First-principles data

crystal; method; nearest surface Mo distance from adsorbate O [Å]; nearest surface Mo distance from adsorbate Si [Å]; nearest surface Mo distance from adsorbate H [Å]; d_O–H of the adsorbed species [Å]; d_O–Si of the adsorbed species [Å]; d_Si–H of the adsorbed species [Å]
SiHOH adsorbed on Mo(111); rev-vdW-DF2; 2.25; 2.52; 1.90; 0.98; 1.79; 1.68